We ran r²SCAN on In3BP3As (Cm, monoclinic) and found that its mean distance from the B site to its 4 nearest neighbours is 2.136 Å.